DFT results

HoMn2Si2 in I4/mmm
functional: r²SCAN
real part of the dielectric function at 633 nm: 3.0
imaginary part of the dielectric constant at a wavelength of 633 nm: 17